Calculated properties

When the (110) surface of Pd4In3Al (P4/mmm) (6.6 Å film) is calculated with DFT (r2SCAN), the γ$_{surf}$ is 1.0 J/m^2.

We ran PET-MAD-S 1.6 (machine-learned potential) on a (111) slab of SrTl$_{3}$ (Pm$\bar{3}$m) (thickness t = 16.9 Å) and found that its γ$_{surf}$ is 0.5 J/m^2.

When a (100) slab of Sc$_{6}$CN$_{2}$ (C2/m) (thickness t = 13.7 Å) is calculated with hybrid DFT (HSE06) (remark: doubtful: it includes the strain energy of another functional's geometry), the γ$_{surf}$ is 1.3 J/m^2.

We ran MS-B86bl on the (110) surface of MgZrRhIn (F-43m) (4.6 Å film) (remark: doubtful: it includes the strain energy of another functional's geometry) and found that its γ$_{surf}$ is 1.3 J/m^2.

When a (010) slab of Ca$_{2}$PdAu (P2$_{1}$/m) (thickness t = 6.7 Å) is calculated with DFT-PBEsol, the γ$_{surf}$ is 0.9 J/m^2.

We ran hybrid DFT (HSE06) on the (100) surface of CaPt2Ga2 (I4/mmm) (6.1 Å film) (remark: doubtful: it includes the strain energy of another functional's geometry) and found that its γ$_{surf}$ is 1.0 J/m^2.

When a (100) slab of TiMo$_{6}$ (Fmmm) (thickness t = 6.3 Å) is calculated with MACE-MPA-0 (machine-learned potential), the γ$_{surf}$ is 3.0 J/m^2.

We ran PET-OMAD-S (machine-learned potential) on a (110) slab of YSc$_{4}$Pd$_{5}$ (P4/mmm) (thickness t = 4.7 Å) and found that its γ$_{surf}$ is 1.1 J/m^2.

When the (001) surface of Sc2NO (C2/c) (11.1 Å film) is calculated with BEEF-vdW (remark: doubtful: it includes the strain energy of another functional's geometry), the γ$_{surf}$ is 1.2 J/m^2.

When a (11$\bar{2}$0) slab of Ta$_{3}$NbC$_{2}$N$_{2}$ (P$\bar{6}$m2) (thickness t = 4.5 Å) is calculated with HSE03 (remark: doubtful: it includes the strain energy of another functional's geometry), the γ$_{surf}$ is 3.1 J/m^2.

When the (110) surface of M-YTaO4 (C2/c) (14.2 Å film) is calculated with hybrid DFT (HSE06), the γ$_{surf}$ is 1.1 J/m^2.

When the (110) surface of Sc3HfCu2 (P4/mmm) (9.0 Å film) is calculated with PET-OMat-S (machine-learned potential), the γ$_{surf}$ is 1.2 J/m^2.

We ran HISS on a (100) slab of SrAg$_{2}$GaSi (I4mm) (thickness t = 4.4 Å) (remark: doubtful: it includes the strain energy of another functional's geometry) and found that its γ$_{surf}$ is 0.9 J/m^2.

When a (101) slab of Co$_{3}$PdNi$_{2}$ (P4/mmm) (thickness t = 4.9 Å) is calculated with EAM (force field), the γ$_{surf}$ is 2.0 J/m^2.

When the (010) surface of BaPdO3 (C2/m) (11.3 Å film) is calculated with MACE-MPA-0+D3(BJ) (machine-learned potential), the γ$_{surf}$ is 0.9 J/m^2.

We ran LAK on a (001) slab of BaSn$_{2}$O$_{3}$ (Imma) (thickness t = 5.1 Å) (remark: doubtful: it includes the strain energy of another functional's geometry) and found that its γ$_{surf}$ is 0.3 J/m^2.

When a (001) slab of TiPd$_{4}$Ni$_{3}$Ge$_{4}$ (P$\bar{4}$2m) (thickness t = 19.2 Å) is calculated with DFT (r2SCAN) (remark: doubtful), the γ$_{surf}$ is 0.9 J/m^2.

When a (10$\bar{1}$0) slab of TiRhP (P$\bar{6}$2m) (thickness t = 5.4 Å) is calculated with SevenNet-l3i5 (machine-learned potential), the γ$_{surf}$ is 1.5 J/m^2.

We ran r2SCAN+rVV10 on a (100) slab of ZrCoPt$_{2}$ (I4/mmm) (thickness t = 3.9 Å) and found that its γ$_{surf}$ is 2.6 J/m^2.

When a (010) slab of WMo$_{2}$Ge$_{6}$ (Immm) (thickness t = 8.2 Å) is calculated with PET-OMat-S (machine-learned potential), the γ$_{surf}$ is 1.3 J/m^2.

When a (11$\bar{2}$0) slab of Nb$_{3}$V$_{4}$Sn$_{2}$ (P$\bar{3}$m1) (thickness t = 6.7 Å) is calculated with DFT (r2SCAN), the γ$_{surf}$ is 2.1 J/m^2.

When the (110) surface of TaTcIrAl (F-43m) (13.1 Å film) is calculated with DFT-PBEsol, the γ$_{surf}$ is 2.9 J/m^2.

When the (11-20) surface of LaIrAl2 (R3m) (4.4 Å film) is calculated with vdW-DF3-opt2 (remark: doubtful: it includes the strain energy of another functional's geometry), the γ$_{surf}$ is 1.4 J/m^2.

We ran DFT (LDA) on a (110) slab of Cs$_{2}$RbFeF$_{6}$ (Fm$\bar{3}$m) (thickness t = 13.0 Å) (remark: doubtful: it includes the strain energy of another functional's geometry) and found that its γ$_{surf}$ is 0.4 J/m^2.

When a (100) slab of BaGa$_{2}$Ge$_{2}$ (I4/mmm) (thickness t = 13.4 Å) is calculated with DFT (r2SCAN), the γ$_{surf}$ is 0.5 J/m^2.

We ran r2SCAN+rVV10 on a (11$\bar{2}$0) slab of CoRhF$_{6}$ (R$\bar{3}$) (thickness t = 12.4 Å) (remark: doubtful: the reference from which the result counts may be unsound) and found that its γ$_{surf}$ is 1.0 J/m^2.

We ran rMS-RPBEl on a (11$\bar{2}$0) slab of Ni$_{2}$CuAl$_{4}$ (R$\bar{3}$m) (thickness t = 4.1 Å) (remark: doubtful: it includes the strain energy of another functional's geometry) and found that its γ$_{surf}$ is 1.5 J/m^2.

When a (110) slab of CoCuInBi (Pmc2$_{1}$) (thickness t = 16.1 Å) is calculated with MACE-MPA-0 (machine-learned potential), the γ$_{surf}$ is 0.6 J/m^2.

When a (001) slab of MnAsSe (P2$_{1}$/c) (thickness t = 5.3 Å) is calculated with DFT (LDA) (remark: doubtful: it includes the strain energy of another functional's geometry), the γ$_{surf}$ is 0.8 J/m^2.

When a (10$\bar{1}$1) slab of Rh$_{2}$AgSn$_{4}$ (R$\bar{3}$m) (thickness t = 10.9 Å) is calculated with DFT (r2SCAN), the γ$_{surf}$ is 0.9 J/m^2.

We ran DFT (r2SCAN) on the (311) surface of BaSr (Fd-3m) (11.5 Å film) and found that its γ$_{surf}$ is 0.4 J/m^2.

We ran hybrid DFT (HSE06) on the (100) surface of AuAg4In (C2/m) (8.7 Å film) (remark: doubtful: it includes the strain energy of another functional's geometry) and found that its γ$_{surf}$ is 0.8 J/m^2.